First-principles data

Formula & Symmetry & Case & Functional & DOS within ~0.2 eV of EF [states/eV per atom] \\
\hline
orthorhombic Ti5Co6Ni (001) & Immm & t_film = 11.8 Å & DFT (PBEsol) & 0.885 \\
cubic La2RuPd (110) & Fm-3m & t_film = 12.6 Å & mBEEF & 0.694 \\
SrPt2SnAs & P21/m & (010) surface, 8.9 Å film & hybrid DFT (HSE06) & 0.367 \\
tetragonal NbSn2 (100) & I4/mmm & t_film = 7.3 Å & hybrid DFT (HSE06) & 0.424 \\